Computed values

rev-vdW-DF2 predicts that Pt substituting for Rh in MgTiIrRh in F-43m (1 in 8) has a density of states within about 0.4 eV of the Fermi level of 0.424 states/eV per atom.

DFT-r2SCAN predicts that Hf4Ir4Co2Ni2Al3Ga in Fmm2 (remark: doubtful: it includes the strain energy of another functional's geometry) has an energy of mixing from Hf2Ir2CoNiAl2 and Hf2Ir2CoNiGa2 in the P-4m2 structure of -1.472 meV/atom.

DFT-HSE06 predicts that Tl on the Ga site (next to 2 Ga, 6 Zn and 4 Zr) in Zr2Zn3Ga3 in Pmmm (1 in every 12 substituted) has a density of states within about 0.4 eV of the Fermi level of 0.220 states/eV per atom.

DFT-HSE06 predicts that a (100) slab of Cu2ZnAl2 in Pmmn (film thickness 8.1 Å) has a density of states within about 0.2 eV of the Fermi level of 0.286 states/eV per atom.

DFT-HSE06 predicts that Mg on the Al site in zinc aluminum selenide (ZnAl2Se4) in I-42m (1 in every 10 substituted) (remark: doubtful: it includes the strain energy of another functional's geometry) has a substitution energy of 1.19 eV.

DFT-r2SCAN predicts that a neutral Si-site vacancy (site 2 of 7) in GeSi5 in C222 (48-atom supercell, Si-rich conditions) (remark: doubtful) has a defect formation energy of 3.78 eV.

DFT-PBEsol predicts that the (100) surface of ZrCoBC in P4/nmm (10.1 Å film) has a density of states within about 0.2 eV of the Fermi level of 0.505 states/eV per atom.

AM05 predicts that Co2ZrSi2 in I4/mmm has a density of states within about 0.4 eV of the Fermi level of 0.591 states/eV per atom.